crystal  space group  system  method  remark  result
Al3Pd2  P-3m1, #164  vacant Al site, Wyckoff position 1a of Al  LAK + defect scattering theory  not checked against measurements  Tr(Δρ_0)/(3c) (c → 0) 15.7 μΩ cm per at.%
OSiO* ⟶ SiO* + O* at the Si-terminated (011) facet of RhSi (MnP structure type, lattice constants b < a < c)  -  -  rev-vdW-DF2  -  transition-state O–Si bond length for the bond being broken 4.26 angstrom; transition-state imaginary-mode wavenumber with immobile slab atoms, sign dropped 76 cm-1; net Bader charge on the adsorbate in the activated complex -1.63 e; zero-point energy correction to the forward activation energy -0.04 eV
amorphous In-Ga-Zn oxide (In:Ga:Zn = 1:1:4)  -  O atom (bonded to 1 In, 1 Ga and 2 Zn; 3.44 Å from the defect) at an O vacancy (charge +2; the missing O was bonded to 2 Ga and 1 Zn; nearest metals Zn at 2.6 Å, Ga at 3.0 Å, Zn at 3.1 Å, Ga at 3.1 Å and In at 3.1 Å)  r2SCAN meta-GGA  such values missed their lab check; a learned potential made the glass; includes a lasting rearrangement of the glass  C_Q(¹⁷O) 3.75 MHz; EFG asymmetry parameter η 0.41
Si  Fd-3m, #227  ordered substitutional alloy with Pb occupying 1/16 of the Si sites, electrically neutral F-43m cell of Si15Pb, tensile test along [111], fully relaxed apart from the imposed strain  r2SCAN meta-GGA  -  volumetric strain at a tensile strain of 15% 11.1 %; volumetric strain at a tensile strain of 16.5% 12.1 %; volumetric strain at a tensile strain of 17.5% 12.8 %; volumetric strain at a tensile strain of 18.8% 13.6 %; volumetric strain at a tensile strain of 20% 14.5 %
a C dangling bond (backed by three Si) near the interface of SiO2 on the polar faces of 4H-SiC (model 2)  -  1.0 Å into the 4H-SiC from interface 2, the C face, (000-1), of 4H-SiC against SiO2  r2SCAN meta-GGA  one site in one model; shallow levels aren't counted  most stable defect charge state at the valence-band edge of 4H-SiC 0.00 e; lowest-formation-energy charge state at the 4H-SiC conduction band minimum -1 e
amorphous indium gallium zinc oxide with an atomic ratio of In:Ga:Zn = 2:1:2  -  O atom (neighbours Ga at 1.81 Å (which has 5 O), Ga at 1.83 Å (3 O), Zn at 2.04 Å (5 O); 2.73 Å from the defect) at an O vacancy (charge +1; the missing O was bonded to 1 In and 2 Ga; nearest metals Ga at 1.6 Å, Ga at 2.0 Å, In at 2.5 Å, Zn at 3.4 Å and Zn at 3.5 Å)  r2SCAN meta-GGA  not checked against measurements; a learned potential made the glass; the structure isn't a minimum in HSE06; it may ionize in a larger cell; this form is never the stable one in HSE06  oxygen-17 isotropic hyperfine coupling (HFC) -49.5 MHz; smallest-magnitude ¹⁷O A-tensor principal component -39.2 MHz; principal ¹⁷O hyperfine coupling constant of intermediate magnitude -39.6 MHz; ¹⁷O hyperfine principal value (largest in magnitude) -69.8 MHz
gas-phase protolysis Rh(Me-amd)(CO)2 + CH3OH → Rh(CH3O)(CO)2 + HMe-amd  -  HMe-amd: N,N'-dimethylacetamidine, Me-amd: N,N'-dimethylacetamidinate  ωB97X-D3(BJ)  -  molar reaction entropy Δ_rS at T = 298 K and p = 1 bar 35.4 J/(mol K); zero-point energy correction to the reaction enthalpy 0.6 kJ/mol
TiN  Fm-3m  Cl trapped at a vacancy of Ti, Cl next to 6 N and 4 Ti  RPBE on rescaled r²SCAN geometries  not checked against measurements; the small cell strains the interstitial, raising its energy  ZPE-uncorrected E_bind(Cl_i–vacancy) with attraction taken as positive 2.21 eV; E_b(Cl–vacancy) for interstitial Cl (positive = bound, incl. r²SCAN ZPE) 2.22 eV
the product complex of the gas-phase abstraction Nb(CH3)3Cl2 + SiH3 → Nb(CH3)3Cl + SiH3Cl  -  doublet  ωB97X-D3(BJ)  -  d(Nb–Cl) for the bond broken by the reaction 2.65 angstrom; Nb-Cl Mayer bond order (bond broken by the reaction) 0.39; distance between the Si and Cl atoms that become bonded in the reaction 2.13 angstrom; MBO of the Si–Cl bond that forms in the reaction 0.91
single gas-phase pair of neutral Fe and Cs atoms  -  screened-to-unscreened ratio of the internuclear potential, for the lowest state found  scalar-relativistic r²SCAN  not checked against measurements  screening function at r = 0.3 Å 0.128; screening function at r = 0.35 Å 0.101; screening function at r = 0.4 Å 0.0807; screening function at r = 0.45 Å 0.0648; screening function at r = 0.5 Å 0.0514; screening function at r = 0.6 Å 0.0333
ZnGaInO4  P2/m, #10  pair made of Si incorporated on the Ga sublattice and a vacant In site, Ga and Zn ordered in rows, charge -2, on the In site with 6 O at 2.15 to 2.21 Å, atom: O with 1 Si at 1.65 Å and 2 Zn at 2.04 to 2.05 Å, 1.7 Å from the defect  r²SCAN ΔSCF  such values missed their lab check  O 1s core-level shift relative to the same site in the perfect crystal 0.16 eV; O 1s XPS chemical shift vs. the mean of all oxygen sites in the defect-free crystal 0.23 eV; initial-state component of the oxygen 1s XPS chemical shift, referenced to the same crystallographic site in the defect-free host -0.22 eV; final-state contribution to the O 1s core-level shift relative to the same site in the perfect crystal 0.38 eV
bare GaN(10-10)  -  surface Ga atom (bonded to 4 N; 0.8 Å below the surface's top heavy atom; one of 6 alike)  HSE06 ΔSCF on r²SCAN+rVV10 geometries  its lab check passed, but had no case like this  Ga 2p3/2 core-level shift with respect to the substrate line -0.34 eV